Simulation summary

thortveitite-type Y₂Si₂O₇
functional: HSE
calculated band gap: 6.6 eV

BaAgGe (Pmma)
functional: r²SCAN
absorption of a small sphere in water (400 to 700 nm): 16 μm²/μm³
absorption of a small sphere in water (700 to 1350 nm): 9.1 μm²/μm³

Y₃MnGaS₇ (P6₃)
functional: r²SCAN
shear modulus: 37.9 GPa
Young's modulus: 94.4 GPa
Poisson ratio: 0.25
density: 4.09 g/cm³
hydrostatic bulk modulus: 62.2 GPa
universal anisotropy index: 0.08

BiRh₂O₅ (Pnma)
functional: r²SCAN
interband ε2 (3 eV): 6.7
interband ε2 (5 eV): 7.9

La₂CoRhN (P4/mmm)
functional: r²SCAN
magnetic moment: 0.0 μB per atom

BaSrNbO4 (I4mm)
functional: r²SCAN
shear modulus: 61.0 GPa
Young's modulus: 158 GPa
Poisson ratio: 0.30
density: 5.90 g/cm³
hydrostatic bulk modulus: 131 GPa
universal anisotropy index: 0.36

Ca2RuRhSi2 (P-4m2)
functional: r²SCAN
mean Bader charge (Ca): 1.35 e
mean Bader charge (Ru): -1.03 e
mean Bader charge (Rh): -1.11 e
mean Bader charge (Si): -0.28 e

HfMoAl₆ (P4/mmm)
functional: r²SCAN
states at the Fermi level per eV per atom of its element (Hf 5d): 0.72
states at the Fermi level per eV per atom of its element (Mo 4d): 0.77
states at the Fermi level per eV per atom of its element (Al 3p): 0.12

Ta₄AlSi (I422)
functional: r²SCAN
volume: 17 Å³ per atom

Rh₂PdInB (P4/mmm)
functional: r²SCAN
electrons per atom (filled shells, In 5p): 1.8
band centre from the Fermi level (filled shells, In 5p): -3.64 eV
electrons per atom (filled shells, B 2p): 2.3
band centre from the Fermi level (filled shells, B 2p): -4.92 eV

La₂AuZn₇ (P4̄m2)
functional: r²SCAN
width of hyperbolic range: 0.00 eV
mean interband ε2 from 800 to 2500 nm: 39

CrRh₂Pd (R3̄m)
functional: r²SCAN
mean Bader basin volume (Cr): 10.2 Å³
mean Bader basin volume (Rh): 15.2 Å³
mean Bader basin volume (Pd): 14.8 Å³